{"compound": "C11H13NO", "space_group": "P21", "method": "r2SCAN+rVV10", "average Bader charge of C [e]": 0.17, "average Bader charge of H [e]": 0.05, "average Bader charge of O [e]": -1.26, "average Bader charge of N [e]": -1.25}
{"compound": "BaGeP", "space_group": "Pmma", "method": "r2SCAN+rVV10", "average Bader charge of Ba [e]": 1.35, "average Bader charge of Ge [e]": -0.18, "average Bader charge of P [e]": -1.17}
{"compound": "VRu2Ir", "space_group": "Amm2", "method": "DFT (r2SCAN)", "average Bader charge of V [e]": 1.24, "average Bader charge of Ru [e]": -0.25, "average Bader charge of Ir [e]": -0.74}
{"compound": "Nb3AlB4", "space_group": "Pmmm", "method": "DFT (r2SCAN)", "average Bader charge of Nb [e]": 1.04, "average Bader charge of Al [e]": 0.83, "average Bader charge of B [e]": -0.98}
{"compound": "Pd2AgGa8", "space_group": "C2/m", "method": "DFT (r2SCAN)", "average Bader charge of Pd [e]": -0.77, "average Bader charge of Ag [e]": -0.27, "average Bader charge of Ga [e]": 0.23}
{"compound": "BaYMg2", "space_group": "P4/mmm", "method": "DFT (r2SCAN)", "average Bader charge of Ba [e]": 0.87, "average Bader charge of Y [e]": 0.87, "average Bader charge of Mg [e]": -0.87}
{"compound": "LaY2Si6", "space_group": "P6/mmm", "method": "DFT (r2SCAN)", "average Bader charge of La [e]": 1.36, "average Bader charge of Y [e]": 1.65, "average Bader charge of Si [e]": -0.77}
{"compound": "In2Bi", "space_group": "Fmmm", "method": "r2SCAN+rVV10", "average Bader charge of In [e]": 0.10, "average Bader charge of Bi [e]": -0.21}
{"compound": "CrH2P3O10·2H2O", "space_group": "P2/c", "method": "r2SCAN+U+rVV10", "average Bader charge of Cr [e]": 2.00, "average Bader charge of H [e]": 0.65, "average Bader charge of P [e]": 3.89, "average Bader charge of O [e]": -1.47}
{"compound": "TlSnBrF2", "space_group": "P21/m", "method": "r2SCAN+rVV10", "average Bader charge of Tl [e]": 0.74, "average Bader charge of Sn [e]": 1.53, "average Bader charge of Br [e]": -0.67, "average Bader charge of F [e]": -0.80}
{"compound": "AgMnI4", "space_group": "I-4", "method": "r2SCAN+U+rVV10", "average Bader charge of Ag [e]": 0.35, "average Bader charge of Mn [e]": 1.15, "average Bader charge of I [e]": -0.37}
{"compound": "CaZrSi2O7", "space_group": "C2", "method": "DFT (r2SCAN)", "average Bader charge of Ca [e]": 1.64, "average Bader charge of Zr [e]": 2.76, "average Bader charge of Si [e]": 3.33, "average Bader charge of O [e]": -1.58}
{"compound": "Y5Pt2As", "space_group": "I4/mcm", "method": "DFT (r2SCAN)", "average Bader charge of Y [e]": 1.49, "average Bader charge of Pt [e]": -2.54, "average Bader charge of As [e]": -2.13}
{"compound": "Hg9O2F14", "space_group": "P-3", "method": "r2SCAN+rVV10", "average Bader charge of Hg [e]": 1.29, "average Bader charge of O [e]": -0.93, "average Bader charge of F [e]": -0.70}
{"compound": "LaCoSiN", "space_group": "P4/nmm", "method": "DFT (r2SCAN)", "average Bader charge of La [e]": 1.78, "average Bader charge of Co [e]": -0.61, "average Bader charge of Si [e]": 0.87, "average Bader charge of N [e]": -2.04}
{"compound": "Ba5Zr2N6", "space_group": "C2/c", "method": "DFT (r2SCAN)", "average Bader charge of Ba [e]": 1.35, "average Bader charge of Zr [e]": 2.09, "average Bader charge of N [e]": -1.82}
{"compound": "Mg2Ag4In3", "space_group": "R-3m", "method": "DFT (r2SCAN)", "average Bader charge of Mg [e]": 1.56, "average Bader charge of Ag [e]": -0.86, "average Bader charge of In [e]": 0.10}
{"compound": "Tl3PbMn2Cl9", "space_group": "P-3m1", "method": "r2SCAN+U+rVV10", "average Bader charge of Tl [e]": 0.80, "average Bader charge of Pb [e]": 1.35, "average Bader charge of Mn [e]": 1.46, "average Bader charge of Cl [e]": -0.74}
{"compound": "Sc3PdSi3", "space_group": "C2/m", "method": "DFT (r2SCAN)", "average Bader charge of Sc [e]": 1.52, "average Bader charge of Pd [e]": -1.20, "average Bader charge of Si [e]": -1.12}
{"compound": "Ba3AlSe4Cl", "space_group": "Pnma", "method": "r2SCAN+rVV10", "average Bader charge of Ba [e]": 1.50, "average Bader charge of Al [e]": 2.25, "average Bader charge of Se [e]": -1.48, "average Bader charge of Cl [e]": -0.85}
{"compound": "Ba4SrTa3O12", "space_group": "Im-3m", "method": "DFT (r2SCAN)", "average Bader charge of Ba [e]": 1.59, "average Bader charge of Sr [e]": 1.54, "average Bader charge of Ta [e]": 2.85, "average Bader charge of O [e]": -1.37}
{"compound": "ScZrGe2", "space_group": "P2/c", "method": "DFT (r2SCAN)", "average Bader charge of Sc [e]": 1.47, "average Bader charge of Zr [e]": 1.35, "average Bader charge of Ge [e]": -1.41}
{"compound": "La5Co2Te2", "space_group": "Cmcm", "method": "r2SCAN+rVV10", "average Bader charge of La [e]": 1.05, "average Bader charge of Co [e]": -1.21, "average Bader charge of Te [e]": -1.43}
{"compound": "Ca2Au2Sn3", "space_group": "C2/m", "method": "DFT (r2SCAN)", "average Bader charge of Ca [e]": 1.41, "average Bader charge of Au [e]": -1.25, "average Bader charge of Sn [e]": -0.11}
{"compound": "Ni4Cu2Zn3", "space_group": "C2/m", "method": "DFT (r2SCAN)", "average Bader charge of Ni [e]": -0.16, "average Bader charge of Cu [e]": -0.04, "average Bader charge of Zn [e]": 0.24}
{"compound": "Sr2IrSn2", "space_group": "C2/m", "method": "DFT (r2SCAN)", "average Bader charge of Sr [e]": 1.35, "average Bader charge of Ir [e]": -1.57, "average Bader charge of Sn [e]": -0.56}
{"compound": "BaSrCu2", "space_group": "P-6m2", "method": "r2SCAN+rVV10", "average Bader charge of Ba [e]": 0.84, "average Bader charge of Sr [e]": 0.81, "average Bader charge of Cu [e]": -0.83}
{"compound": "TiMn2B2", "space_group": "I4/mmm", "method": "DFT (r2SCAN)", "average Bader charge of Ti [e]": 1.55, "average Bader charge of Mn [e]": 0.29, "average Bader charge of B [e]": -1.06}
{"compound": "TiRu3Al2", "space_group": "P4/mmm", "method": "DFT (r2SCAN)", "average Bader charge of Ti [e]": 1.47, "average Bader charge of Ru [e]": -1.81, "average Bader charge of Al [e]": 1.98}
{"compound": "Mg7InBi6", "space_group": "R3", "method": "r2SCAN+rVV10", "average Bader charge of Mg [e]": 1.50, "average Bader charge of In [e]": 0.55, "average Bader charge of Bi [e]": -1.84}
{"compound": "ordered PbZr0.6Ti0.4O3", "space_group": "R3m", "method": "DFT (r2SCAN)", "average Bader charge of Pb [e]": 1.39, "average Bader charge of Zr [e]": 2.65, "average Bader charge of Ti [e]": 2.33, "average Bader charge of O [e]": -1.30}
{"compound": "PtRhTe3", "space_group": "R-3m", "method": "r2SCAN+rVV10", "average Bader charge of Pt [e]": -0.38, "average Bader charge of Rh [e]": -0.22, "average Bader charge of Te [e]": 0.20}